Calculated properties

rev-vdW-DF2//r2SCAN+rVV10 gives the reaction [C6H4N3]* + HfCp(NMe2)3 → NMe2* + [C6H4N3]Hf(C5H5)(NMe2)2 (HfCp(NMe2)3 = (cyclopentadienyl)tris(dimethylamido)hafnium) at a full inhibitor layer of benzotriazole (bound by benzotriazole + OH* → C6H4N3* + H2O; 2.1 per nm²) on non-crystalline SiO₂ with 4.1 surface OH groups per square nanometer (1.45 nm² supercell) (remark: not checked against measurements; an unconfirmed saddle; one patch of a glass that a learned potential made; the slab has a lower form) a transition-state energy relative to the separated reactants of 0.30 eV and an activation barrier from the adsorbed state of 1.20 eV.